Simulation summary

monoclinic MoS5Se3W3 (No. 6) / HSEsol / calculated electronic band gap 1.45 eV